Calculated properties

VGe2 (I4/mmm) was studied in PBEsol+DMFT, where its highest long-lived on-site d-electron moment in the paramagnetic (PM) phase equals 0.220 μ_B, its largest equal-time local magnetic moment of any d shell equals 1.902 μ_B and its quasiparticle mass renormalisation equals 1.249.

TaNbAsP (Imm2) was studied in PBEsol+DMFT, where its highest long-lived on-site d-electron moment in the paramagnetic (PM) phase equals 0.000 μ_B, its largest equal-time local magnetic moment of any d shell equals 1.719 μ_B and its quasiparticle mass renormalisation equals 1.046.

MgTiRuIr (F-43m) (+1% biaxial strain in the (111) plane) was studied in PBEsol+DMFT, where its highest long-lived on-site d-electron moment in the paramagnetic (PM) phase equals 0.066 μ_B, its largest equal-time local magnetic moment of any d shell equals 1.544 μ_B and its quasiparticle mass renormalisation equals 1.098.

WNbSe<sub>2</sub>Te<sub>2</sub> (P3m1) was studied in PBEsol+DMFT, where its highest long-lived on-site d-electron moment in the paramagnetic (PM) phase equals 0.298 μ_B, its largest equal-time local magnetic moment of any d shell equals 1.737 μ_B and its quasiparticle mass renormalisation equals 1.171.

TiSnS3Se (Pm) was studied in PBEsol+DMFT, where its highest long-lived on-site d-electron moment in the paramagnetic (PM) phase equals 0.018 μ_B, its largest equal-time local magnetic moment of any d shell equals 1.420 μ_B and its quasiparticle mass renormalisation equals 1.019.

Within PBEsol+DMFT, NiC2N2SeS (Cm) is found to have a highest long-lived on-site d-electron moment in the paramagnetic (PM) phase of 1.751 μ_B and a largest equal-time local magnetic moment of any d shell of 1.836 μ_B.

Zr2Ti2GeSi (P4mm) was studied in PBEsol+DMFT, where its highest long-lived on-site d-electron moment in the paramagnetic (PM) phase equals 0.293 μ_B, its largest equal-time local magnetic moment of any d shell equals 1.657 μ_B and its quasiparticle mass renormalisation equals 1.246.

Within PBEsol+DMFT, intermetallic TaNb<sub>2</sub>Rh<sub>3</sub> (P4/mmm) is found to have a highest long-lived on-site d-electron moment in the paramagnetic (PM) phase of 0.092 μ_B, a largest equal-time local magnetic moment of any d shell of 1.727 μ_B and a quasiparticle mass renormalisation of 1.092.